First-principles data

| crystal | space group | case | method | remark | result | measured |
|---|---|---|---|---|---|---|
| Au2In3Ag | P-4m2 | - | r2SCAN | - | ρab (phonon-limited, 300 K) 10.27 μΩ cm; phonon contribution to the c-axis resistivity at 300 K 12.42 μΩ cm; e-ph coupling constant 0.518; electronic mean free path at T = 300 K 10.80 nm | - |
| ordered In0.5Al0.5P0.125As0.875 | R3m | - | PBEsol | - | hole conductivity effective mass (directional harmonic mean) 0.153 m₀ | - |
| Cu4SnSiS6 | Cm | -3.6% biaxial strain in the (001) plane | HSE06 | without LO-TO splitting | ω_max(Γ) 573 cm-1 | - |
| Mg3La3Sc3Cd2In | Imm2 | - | PBEsol | - | ΔEf -0.2 eV atom⁻¹ | - |
| YZn2Ga2 | I4/mmm | pressure: 4.5 GPa | SevenNet-l3i5 (machine-learned potential) | without LO-TO splitting | ω_max(Γ) 260 cm-1 | - |
| YSb | P6_3/mmc | - | PBEsol | - | ΔEf -1.1 eV atom⁻¹ | YSb (NaCl type, Fm-3m): formation enthalpy = -50 kcal/mol |
| SrPbO2 | Pmc21 | - | r2SCAN+rVV10 | - | ρ 7.785 g cm⁻³; average distance from each atom to its closest neighbor 2.378 Å; lattice constant a 5.039 Å; length of lattice vector b 5.348 Å; unit-cell parameter c 5.174 Å; mean bond length at the Pb site for 4-fold coordination 2.384 Å | - |
| D03 Fe3Al | - | - | SevenNet-0 (machine-learned potential) | - | mean atomic volume 12 Å^3/atom | - |
| ScGe | Cmcm | - | LDA | - | min. optical phonon freq. at Γ (imag. as negative) 116.1 cm-1 | - |
| KInW2O8 | P-3m1 | on the lattice of RbInW2O8 | G0W0+BSE | - | binding energy Eb of the lowest-energy direct exciton 2.363 eV; photon energy of the first optically allowed exciton resonance 4.633 eV; RI at 589 nm (incl. excitons) 1.735 | - |
| TaN | P-62m | -1.6% biaxial strain in the (0001) plane | HSE06 | without LO-TO splitting | ω_max(Γ) 752 cm-1 | - |
| Hf2TiGeC4 | P3m1 | - | PBEsol | - | Debye temperature ΘD from the average sound velocity 342.7 K | - |
| Rb2CsNbO4 | I-42m | - | SG4 | - | mean atomic volume 25 Å^3/atom | - |
| PbN3Cl | P2_1/m | - | r2SCAN | doubtful | hole conductivity effective mass (directional harmonic mean) 0.855 m₀ | - |
| ordered SrCaMgSbAs0.5P0.5 | Cm | - | PBEsol | - | K0 40 GPa | - |
| Tl3AsSe3 | R3m | - | r2SCAN | - | min. optical phonon freq. at Γ (imag. as negative) 18.97 cm-1 | - |
| K2SiCl6 | Fm-3m | - | WC | doubtful | hole conductivity effective mass (directional harmonic mean) 1.366 m₀ | - |
| Ag2H6N2IBr | Pm | - | LDA | doubtful: it includes the strain energy of another functional's geometry | energy of mixing ΔE_mix (reference states: AgH3NBr and AgH3NI, both in space group P21/m) 3.730 meV per atom | - |
| ScTiN2 | R-3m | - | SG4 | - | ΔEf -1.9 eV atom⁻¹ | - |
| CaMgZnWO6 | R3 | - | PET-OMAD-S (machine-learned potential) | - | Debye temperature ΘD from the average sound velocity 435.8 K | - |
| HfNbTi2C4 | Pmm2 | - | SOGGA11 | - | ΔEf -1.1 eV atom⁻¹ | - |
| RbCrS2 | R3m | - | PBEsol | - | mean atomic volume 21 Å^3/atom | - |
| Ti6PdPt | Pm-3 | +2.25% biaxial strain in (110), no Poisson relaxation | r2SCAN | - | average distance from each atom to its closest neighbor 2.597 Å; shortest Pt nearest-neighbour distance 2.799 Å; maximum first-shell bond length around platinum 2.880 Å | - |
| Li4AgAu3O4 | C2/m | - | PBEsol | - | mean bond length between the O site and its 6 nearest neighbours 2.112 Å | - |
| Ta2WZrC4 | Cmmm | on the lattice of Ta2WTiC4 | r2SCAN | - | electronic density of states near the Fermi level (within about 0.2 eV) 0.270 states/eV per atom | - |
| Ba2Cu3AgO4 | C2/m | pressure: 4.5 GPa | PET-OMat-S (machine-learned potential) | without LO-TO splitting | ω_max(Γ) 627 cm-1 | - |
| ZrNi4Ag | F-43m | +2.4% biaxial strain in (001), no Poisson relaxation | r2SCAN | - | c-axis resistivity–mean free path product 12.53 10⁻¹⁶ Ω m²; E_strain 18.77 meV per atom; avg. in-plane stress (+ = tension) 9.050 GPa | - |
| Cd2OS | I-42d | - | HSE06 | - | ΔEf -0.9 eV atom⁻¹ | - |
| ScCd3AlO6 | R3m | pressure: 8 GPa | PBEsol | without LO-TO splitting | ω_max(Γ) 729 cm-1 | - |
| Zn2Ga2S5 | P-3m1 | - | rVV10 | - | ΔEf -0.7 eV atom⁻¹ | - |
| TiRu2IrAl2 | Cmmm | - | LDA (VWN) | - | electronic density of states near the Fermi level (within about 0.2 eV) 0.383 states/eV per atom | - |
| Sc9Ni2Pd | Immm | - | optB88-vdW | - | ΔEf -0.3 eV atom⁻¹ | - |